monoclinic Ti₂GeSi₃(001) surface in P2/c, 4.3 Å thick
functional: PBE
DOS within ~0.2 eV of EF: 0.742 states/eV per atom

alpha-molybdic oxide in Pnma, sheet, 2-layer-thick film
functional: vdW-DF-cx
electron affinity (EA): 6.7 eV
experiment: MoO3 (Pnma): electron affinity = 6.4 eV

trigonal MoSeTe in P3̄m1, neutral Te-on-Se antisite defect, 24-atom supercell, +1.2% in-plane biaxial strain, (0001)-oriented in the ordered crystal's frame
functional: rev-vdW-DF2
average outward breathing displacement of the defect's nearest neighbours: 0.051 Å
max. displacement of host atoms: 0.051 Å

hexagonal BN (boron nitride) in P6̄m2, sheet, 1L
functional: SCAN
electron affinity (EA): 0.8 eV
experiment: BN (cubic, F-43m): electron affinity = -0.3 eV

InAlO3 in R3m
functional: MACE-MPA-0 (machine-learned potential)
softest optical mode frequency at q = 0 (negative if unstable): 175.8 cm⁻¹

tetragonal LaB₄C₂ in P4/mmm, neutral La-site vacancy, calculated in a cell of 28 atoms
functional: LDA
DOS within ~0.4 eV of EF: 0.246 states/eV per atom

monoclinic In₅Ga₂P₇ in Cm
functional: PBEsol
calculated width of the largest electronic gap close to EF: 0.723 eV
calculated highest occupied to lowest unoccupied eigenvalue gap: 0.723 eV

monoclinic GeSiO₄(001) surface in P2₁/c, 4.7 Å thick
functional: MACE-MPA-0+D3(BJ) (machine-learned potential)
E_surf: 1.3 J/m2

rhombohedral In₅P₄Sb(112̄0) surface in R3m, 8.5 Å thick
functional: PBEsol
calculated bandgap: 1.1 eV

wurtzite cadmium(II) sulfide in P6₃mc
functional: PBEsol
a: 4.130 Å
c: 6.721 Å
density ρ: 4.833 g/cm^3
mean nearest-neighbor separation: 2.525 Å
mean Cd–neighbor distance (4 nearest neighbors): 2.526 Å
experiment: a = 4.135, c = 6.749 Å (wurtzite, from (10-10) surface unit mesh, LEED intensity analysis), density = 4.82 g/cm³ (hexagonal, 298 K)

tetragonal MnSn₂ (manganese distannide) in I4/mcm
functional: LDA
DOS within ~0.2 eV of EF: 0.614 states/eV per atom
spin polarization near the Fermi level: -30.19 %
maximum spin magnetic moment on a single atom: 1.992 μB
experiment: ordered moment = 2.36 μB (CuAl2 (C16) type, for Mn, 77 K, neutron diffraction)

orthorhombic Au₃In(100) surface in Pmmn, 9.4 Å thick
functional: PBE
remark: doubtful: it includes the strain energy of another functional's geometry
E_surf: 0.4 J/m2

hexagonal HfMoN₂(112̄0) surface in P6̄m2, 10.8 Å thick
functional: PET-OMat-S (machine-learned potential)
E_surf: 1.4 J/m2

rhombohedral LiAl (lithium aluminide) in R3̄m, neutral Li-site vacancy, biaxial ε∥ = +2% on (111), 32 atoms/cell
functional: PBEsol
average outward breathing displacement of the defect's nearest neighbours: -0.127 Å
max. displacement of host atoms: 0.231 Å

orthorhombic W₂C (tungsten hemicarbide) in Pbcn, (001) surface, 7.8 Å thick
functional: PBEsol
E_vac − EF: 4.0 eV
experiment: W2C (phase not stated): work function = 4.58 eV (Richardson constant 190 A/cm2K2)

Ga2AsSb in P3m1, (11-20) surface, 6.2 Å film
functional: PBEsol
electron affinity (EA): 4.6 eV